DFT results

C (Fd-3m), As on C's site next to N on C's site, charge +1, spin 1/2, about Cs symmetry, nucleus: C with 4 C at 1.53 to 1.55 Å, 2.33 Å from the atom with the most spin, mean of 2 alike by HSE06 => smallest-magnitude principal value of the ¹³C hyperfine tensor 36.0 MHz, A(¹³C) principal value (second largest in magnitude) 36.3 MHz, largest-magnitude principal component of the carbon-13 HFC tensor 47.5 MHz, part of the ¹³C hyperfine constant a_iso due to core-electron spin polarization -2.91 MHz